Simulation summary

A neutral Ge vacancy (site 8 of 15) in ordered Ge$_{0.9375}$Si$_{0.0625}$ in P1 (periodic cell with 32 atoms) was studied in r2SCAN, where its average outward movement of the atoms coordinating the defect site equals -0.149 angstrom and its maximum host-atom displacement equals 0.371 angstrom. The (100) surface of TiRh5 in Cmmm (7.6 Å film) was studied in LDA (remark: doubtful: it includes the strain energy of another functional's geometry), where its surface energy γ equals 3.14 J m⁻². ScZrInGa in P4mm was studied in HSE06 (remark: doubtful), where its ⟨v$_F$⟩ equals 5.474 10⁵ m/s. the delta′-dititanium nitride(101) surface (7.4 Å thick layer) was studied in r2SCAN, where its DOS within ~0.2 eV of E$_F$ equals 0.819 states/eV per atom.